Simulation summary

With r²SCAN shifted to the HSE06 gap, we obtain for KPH₄ (space group #63) a refractive index at 589 nm (along a) of 1.72, a refractive index at 589 nm (along b) of 1.72 and a refractive index at 589 nm (along c) of 1.77.
Calculations on C6H16Cl2CuN8O2S2 (space group P21/c) with r²SCAN+rVV10 yield a mean Bader basin volume (Cl) of 33.5 Å³.
With r2SCAN, we obtain for Nd₂Co₂SiC (space group #71) an electrons per atom (filled shells, Nd 5d) of 2.1, a band centre from the Fermi level (filled shells, Nd 5d) of -2.47 eV, an electrons per atom (filled shells, Co 3d) of 7.9, a band centre from the Fermi level (filled shells, Co 3d) of -2.18 eV, an electrons per atom (filled shells, Si 3p) of 3.1 and a band centre from the Fermi level (filled shells, Si 3p) of -3.12 eV.
Calculations on NiAs-type CrSb (space group P63/mmc) with r2SCAN yield a bulk modulus of 77 GPa.
Calculations on SrPbIn₂I₆ (space group #146) with r²SCAN+rVV10 yield a mean Bader charge (Sr) of 1.54 e, a mean Bader charge (Pb) of 1.05 e, a mean Bader charge (In) of 0.66 e and a mean Bader charge (I) of -0.65 e.
Calculations on the Mössbauer hyperfine parameters of 121Sb in Cs₂InSb (space group #38) with r²SCAN+rVV10 yield an isomer shift against InSb (Sb) of 0.15 mm/s, a quadrupole coupling (Sb) of -2.46 mm/s, a field gradient Vzz (Sb) of 5.60 ×10²¹ V/m² and a field gradient's asymmetry (Sb) of 0.62.
Calculations on VRuIr₆ (space group #123) with r2SCAN yield a mean Bader charge (V) of 1.38 e, a mean Bader charge (Ru) of 0.38 e and a mean Bader charge (Ir) of -0.29 e.
With r2SCAN, we obtain for Pt₃Cu₅ (space group #65) an electrons per atom (filled shells, Pt 5d) of 9.2, a band centre from the Fermi level (filled shells, Pt 5d) of -3.12 eV, an electrons per atom (filled shells, Cu 3d) of 9.7 and a band centre from the Fermi level (filled shells, Cu 3d) of -2.45 eV.